| Formula | Space group | Method | Result |
|---|---|---|---|
| Rh2Sn3Y3 | #63 | r2SCAN meta-GGA | (ρλ)_max (worst transport axis) 33.7 ×10⁻¹⁶ Ω m² |
| GaMgSn2 | #123 | r2SCAN meta-GGA | (ρλ)_max (worst transport axis) 11.2 ×10⁻¹⁶ Ω m² |
| La3NSe2 | #15 | r2SCAN+rVV10 | (ρλ)_max (worst transport axis) 38.7 ×10⁻¹⁶ Ω m² |
| NbOTiZr2 | #123 | r2SCAN meta-GGA | (ρλ)_max (worst transport axis) 12.1 ×10⁻¹⁶ Ω m²; charge-current spin polarization Pj 1 % |
| Ag7La2Mg12 | #174 | r2SCAN meta-GGA | (ρλ)_max (worst transport axis) 22.9 ×10⁻¹⁶ Ω m² |
| Ag2Al4La | #65 | r2SCAN meta-GGA | (ρλ)_max (worst transport axis) 29.7 ×10⁻¹⁶ Ω m² |
| LaRh9Sr2 | #166 | r2SCAN meta-GGA | (ρλ)_max (worst transport axis) 30.0 ×10⁻¹⁶ Ω m² |
| BaGa2PdPt | #119 | r2SCAN meta-GGA | (ρλ)_max (worst transport axis) 19.0 ×10⁻¹⁶ Ω m² |
| Ni2Sr5Zn5 | #12 | r2SCAN meta-GGA | (ρλ)_max (worst transport axis) 24.6 ×10⁻¹⁶ Ω m² |
| AgCu2SeTe | #11 | r2SCAN meta-GGA | (ρλ)_max (worst transport axis) 83.5 ×10⁻¹⁶ Ω m² |
| Ba2Pt6GaSn | C2/m | r2SCAN meta-GGA | (ρλ)_max (worst transport axis) 51.9 ×10⁻¹⁶ Ω m² |
| BFe2Ta | #63 | r2SCAN meta-GGA | (ρλ)_max (worst transport axis) 57.9 ×10⁻¹⁶ Ω m² |